DFT results

RuSrF6 in C2, No. 5 by DFT (r2SCAN) => n(Ru 4d) per atom summed over filled states 5.5, ruthenium 4d band centre (filled states only, valence band top at zero) -4.03 eV, n(F 2p) per atom summed over filled states 5.6, fluorine 2p band centre (filled states only, valence band top at zero) -4.76 eV